Calculated properties

| formula | case | method | remark | Bader charge on Co in the ground state [e] | net Bader charge of the core-ionized cobalt atom, core-hole charge included [e] | ground-state local spin moment of Co [Bohr magnetons] | spin moment on the cobalt atom in the core-hole final state [Bohr magnetons] |
|---|---|---|---|---|---|---|---|
| bare CoSi2(111), ending in a Si-Co-Si trilayer | surface Co atom (bonded to 7 Si, and to Mo of the adsorbate; 0.7 Å below the adsorbate-free surface's top heavy atom) beside intact adsorbed MoCl5, coverage 0.91 per nm² | r2SCAN on r2SCAN+rVV10 geometries | at best metastable, as a reacted form is lower | -1.23 | -0.93 | 0.11 | 0.01 |